Computed values

Q: What does r2SCAN + SOC give for Hg₂CdZnS₄ (space group I-42m, #121) (remark: The undoped crystal's own electrons and holes change the coefficient by 10 μV/K or more up to 10¹⁸ per cm³ at 900 K, and the second set's often at heavier doping and lower temperature too. Those values hang on the gap, and on giving electrons and holes the same relaxation time. r2SCAN usually makes a gap too narrow. HSE06 gives these bands a gap of 1.38 eV)?
A: The undoped Seebeck coefficient (a, 600 K) is -460 μV/K, the undoped Seebeck coefficient (a, 900 K) is -291 μV/K, the undoped Seebeck coefficient (c, 600 K) is -441 μV/K and the undoped Seebeck coefficient (c, 900 K) is -275 μV/K.

Q: What does r2SCAN + SOC give for Li₂BaMg₂Ge₂ (space group R-3m, #166) (remark: The undoped crystal's own electrons and holes change the coefficient by 10 μV/K or more up to 10²⁰ per cm³ at 300 K, up to 10²⁰ at 600 K and up to 10²⁰ at 900 K, and the second set's often at heavier doping and lower temperature too. Those values, of which some even have their sign reversed, hang on the overlap, and on giving electrons and holes the same relaxation time. r2SCAN can close a real gap. HSE06 gives these bands no gap)?
A: The undoped Seebeck coefficient (300 K) is -34 μV/K, the undoped Seebeck coefficient (600 K) is -37 μV/K and the undoped Seebeck coefficient (900 K) is -37 μV/K.

Q: What does r2SCAN + SOC give for Na₂PdH₂ (space group I4/mmm, #139) (remark: The undoped crystal's own electrons and holes change the coefficient by 10 μV/K or more up to 10²⁰ per cm³ at 300 K, up to 10²¹ at 600 K and up to 10²¹ at 900 K, and the second set's often at heavier doping and lower temperature too. Those values, of which some even have their sign reversed, hang on the overlap, and on giving electrons and holes the same relaxation time. r2SCAN can close a real gap. HSE06 gives these bands no gap)?
A: The undoped Seebeck coefficient (300 K) is -28 μV/K, the undoped Seebeck coefficient (600 K) is -45 μV/K and the undoped Seebeck coefficient (900 K) is -55 μV/K.

Q: What does r2SCAN + SOC give for SrAg2SnSe2S2 (space group C2) (remark: The undoped crystal's own electrons and holes change the coefficient by 10 μV/K or more up to 10¹⁸ per cm³ at 600 K and up to 10¹⁹ at 900 K, and the second set's often at heavier doping and lower temperature too. Those values hang on the gap, and on giving electrons and holes the same relaxation time. r2SCAN usually makes a gap too narrow. HSE06 gives these bands a gap of 0.83 eV)?
A: The undoped Seebeck coefficient (third, 300 K) is -261 μV/K, the undoped Seebeck coefficient (third, 600 K) is -153 μV/K and the undoped Seebeck coefficient (third, 900 K) is -106 μV/K.

Q: What does r2SCAN + SOC give for ReTe₂ (space group P-1, #2) (remark: The undoped crystal's own electrons and holes change the coefficient by 10 μV/K or more up to 10¹⁹ per cm³ at 600 K and up to 10²⁰ at 900 K, and the second set's often at heavier doping and lower temperature too. Those values hang on the gap, and on giving electrons and holes the same relaxation time. r2SCAN usually makes a gap too narrow. HSE06 gives these bands a gap of 0.81 eV)?
A: The undoped Seebeck coefficient (300 K) is 196 μV/K, the undoped Seebeck coefficient (600 K) is 138 μV/K and the undoped Seebeck coefficient (900 K) is 123 μV/K.

Q: What does r2SCAN + SOC give for BiSnBS₄ (space group P2₁, #4)?
A: The undoped Seebeck coefficient (best conducting, 900 K) is 679 μV/K, the undoped Seebeck coefficient (second, 900 K) is -336 μV/K and the undoped Seebeck coefficient (third, 900 K) is -372 μV/K.

Task: estimate the r2SCAN + SOC result for Ca₃Ga₂As₄ (space group Pnnm, #58) (remark: The undoped crystal's own electrons and holes change the coefficient by 10 μV/K or more up to 10¹⁸ per cm³ at 600 K and up to 10¹⁹ at 900 K, and the second set's often at heavier doping and lower temperature too. Those values, of which some even have their sign reversed, hang on the gap, and on giving electrons and holes the same relaxation time. r2SCAN usually makes a gap too narrow. HSE06 gives these bands a gap of 0.77 eV).
Answer: undoped Seebeck coefficient (300 K) -343 μV/K, undoped Seebeck coefficient (600 K) -201 μV/K and undoped Seebeck coefficient (900 K) -160 μV/K

Task: estimate the r2SCAN + SOC result for MgZnTe₂ (space group R3m, #160).
Answer: undoped Seebeck coefficient (a, 900 K) -627 μV/K and undoped Seebeck coefficient (c, 900 K) -521 μV/K

Q: What does HSE06 + SOC give for WAlB MAB phase?
A: The undoped Seebeck coefficient (300 K) is -16 μV/K, the undoped Seebeck coefficient (600 K) is -24 μV/K and the undoped Seebeck coefficient (900 K) is -26 μV/K.

Q: What does HSE06 + SOC give for TlSe-type InGaTe2 (space group I4/mcm)?
A: The undoped Seebeck coefficient (300 K) is 64 μV/K, the undoped Seebeck coefficient (600 K) is 25 μV/K and the undoped Seebeck coefficient (900 K) is -6 μV/K.

Task: estimate the HSE06 + SOC result for Cu₂CdSiTe₂S₂ (space group C2, #5).
Answer: undoped Seebeck coefficient (900 K) -474 μV/K

Q: What does r2SCAN + SOC give for SrYScTe₄ (space group P2/m, #10) (remark: The undoped crystal's own electrons and holes change the coefficient by 10 μV/K or more up to 10¹⁸ per cm³ at 600 K and up to 10¹⁹ at 900 K, and the second set's often at heavier doping and lower temperature too. Those values hang on the gap, and on giving electrons and holes the same relaxation time. r2SCAN usually makes a gap too narrow. HSE06 gives these bands a gap of 0.73 eV)?
A: The undoped Seebeck coefficient (best conducting, 300 K) is 30 μV/K, the undoped Seebeck coefficient (best conducting, 600 K) is -19 μV/K, the undoped Seebeck coefficient (best conducting, 900 K) is -33 μV/K, the undoped Seebeck coefficient (second, 300 K) is 325 μV/K, the undoped Seebeck coefficient (second, 600 K) is 170 μV/K and the undoped Seebeck coefficient (second, 900 K) is 110 μV/K.

Q: What does r2SCAN + SOC give for PtSe₄ (space group P2₁/c, #14) (remark: The undoped crystal's own electrons and holes change the coefficient by 10 μV/K or more up to 10²¹ per cm³ at 300 K, up to 10²¹ at 600 K and up to 10²¹ at 900 K, and the second set's often at heavier doping and lower temperature too. Those values, of which some even have their sign reversed, hang on the overlap, and on giving electrons and holes the same relaxation time. r2SCAN can close a real gap. HSE06 gives these bands no gap)?
A: The undoped Seebeck coefficient (third, 300 K) is -26 μV/K, the undoped Seebeck coefficient (third, 600 K) is -49 μV/K and the undoped Seebeck coefficient (third, 900 K) is -65 μV/K.

Q: What does r2SCAN + SOC give for Ca₃AlAs₃ (space group Pnma, #62) (remark: The undoped crystal's own electrons and holes change the coefficient by 10 μV/K or more up to 10¹⁸ per cm³ at 900 K, and the second set's often at heavier doping and lower temperature too. Those values hang on the gap, and on giving electrons and holes the same relaxation time. r2SCAN usually makes a gap too narrow. HSE06 gives these bands a gap of 1.26 eV)?
A: The undoped Seebeck coefficient (a, 600 K) is -353 μV/K, the undoped Seebeck coefficient (a, 900 K) is -316 μV/K, the undoped Seebeck coefficient (b, 600 K) is -604 μV/K, the undoped Seebeck coefficient (b, 900 K) is -473 μV/K, the undoped Seebeck coefficient (c, 600 K) is 150 μV/K and the undoped Seebeck coefficient (c, 900 K) is -24 μV/K.

Q: What does r2SCAN + SOC give for In₂F₃ (space group C2/m, #12)?
A: The undoped Seebeck coefficient (best conducting, 600 K) is 45 μV/K, the undoped Seebeck coefficient (best conducting, 900 K) is 2 μV/K, the undoped Seebeck coefficient (second, 600 K) is -318 μV/K, the undoped Seebeck coefficient (second, 900 K) is -201 μV/K, the undoped Seebeck coefficient (third, 600 K) is -781 μV/K and the undoped Seebeck coefficient (third, 900 K) is -547 μV/K.

Q: What does HSE06 + SOC give for AgHg₂AlS₄ (space group I-42m, #121)?
A: The undoped Seebeck coefficient (900 K) is -669 μV/K.